Simulation summary

With HSE06, we obtain for rhenium replacing silicon (Re_Si) in beta-Si3N4 (net charge 0, electron spin 1/2, roughly Cs local symmetry) a net spin on all the N atoms of 0.25 electrons, a net spin on all the Re atoms of 0.71 electrons and a net spin on all the Si atoms of 0.04 electrons.